{"compound": "CoSi2", "space_group": "Fm-3m, #225", "system": "P_i defect, ground-state configuration, P kicks out Co and occupies its site, 1 Co + 8 Si neighbours, host Co off lattice sites, P supplied by PH3 with H2 evolved", "method": "PBEsol on rescaled r2SCAN geometries", "remark": "not checked against measurements", "heat of solution without zero-point correction [eV]": 0.87, "heat of solution with the ZPE correction calculated in r2SCAN [eV]": 0.70}
{"compound": "Pd2Si", "space_group": "P-62m, #189", "system": "Cd_Pd defect, most stable of the symmetry-inequivalent sites", "method": "optB86b-vdW on r2SCAN geometries", "remark": "not checked against measurements", "dissolution energy of Cd with elemental bulk Cd and Pd as reference states [eV]": 1.05}